r²SCAN run on Sr2Rh5B4 [Fmmm] finished: phonon energy ħω below which 50% of the resistivity ρ(77 K) arises = 16 meV
r²SCAN run on KCu2Se2 [I4/mmm] finished: phonon energy ħω below which 50% of the resistivity ρ(77 K) arises = 7.8 meV
r²SCAN run on Ta5Al3C [P6_3/mcm] finished: phonon energy ħω below which 50% of the resistivity ρ(77 K) arises = 13 meV
r²SCAN run on Mg3Ni2Ga [Fd-3m] finished: phonon energy ħω below which 50% of the resistivity ρ(77 K) arises = 18 meV